Ga2Mg2CaN4 (No. 8), (010) face, outermost layer Ga2Mg2CaN4, subsurface Ga2Mg2CaN4; r2SCAN; surface energy 1.7 J/m^2
BaSr2As2 (P-3m1), interstitial As; r²SCAN+rVV10 with HSE06 band edges; number of unpaired electrons in the +2 charge state 1; number of unpaired electrons in the +1 charge state 0.00; number of unpaired electrons in the 0 charge state 1; number of unpaired electrons in the -1 charge state 0.00; number of unpaired electrons in the -2 charge state 1; number of unpaired electrons in the -3 charge state 0.00
zinc-blende Si0.5Ge0.5, B atom occupying a Ge lattice site next to a vacant Ge site, long-range-ordered alloy; r2SCAN (remark: B_Ge–v_Ge(-1) can rearrange into a lower defect); lowest energy found at a separation of 5.55 Å relative to the nearest-neighbor pair (charge state -1) 0.09 eV
V3Si0.5Ir0.5 (No. 223), random alloy; r2SCAN; alloy formation energy relative to the end members 5.3 meV/atom; ΔH_mix/[x(1 − x)] 0.084 eV per shared site; net spin magnetization 0.00 μ_B/atom; density 8.32 g/cc; departure of the cell volume from Vegard's law (positive if larger) 0.0 %